According to optB88-vdW//rev-vdW-DF2, the reaction Cu(Me-amd)* → Cu* + Me-amd* on Al-terminated θ-CuAl2(001) precovered with 6.8 CH3 per nm² (1.46 nm² cell, Me-amd: N,N'-dimethylacetamidinate) (remark: the same calculation in rev-vdW-DF2 missed its lab check on clean surfaces' barriers; the surface itself rearranges; the layer rearranges into a higher form than its reference, and a lower one may exist; the saddle has no imaginary mode on a rigid slab) has an ETS − EIS, with the adsorbed reactant as initial state of 0.14 eV.
At the optB88-vdW//rev-vdW-DF2 level, SiHCl3* dissociation into SiHCl2* and Cl* on Si-terminated TaSi2(10-12) with 17.7 preadsorbed Ta atoms per nm² (supercell area of 1.53 nm²) (remark: the same calculation in rev-vdW-DF2 missed its lab check on clean surfaces' barriers; an adsorbed state may be short-lived; it may split as it lands; the layer has a lower arrangement that the search missed; the saddle is mainly another motion than the bond's breaking; further bonds break past the saddle) shows an ETS − EIS, with the adsorbed reactant as initial state of 0.04 eV.
At the optB88-vdW//rev-vdW-DF2 level, isomerization of the cyclic adsorbate cyclo[C(CH2CH3)(O)CHCCCH]* to ring-opened CH3CH2C(O)CHCCCH* on Ir(100) (remark: the same calculation in rev-vdW-DF2 missed its lab check) shows an ETS − EIS, with the adsorbed reactant as initial state of 0.96 eV.
At the r2SCAN+rVV10//rev-vdW-DF2 level, *NH2N → *NHN + *H over Pt(111) (remark: the same calculation in rev-vdW-DF2 missed its lab check) shows an ETS − EIS, with the adsorbed reactant as initial state of 1.02 eV.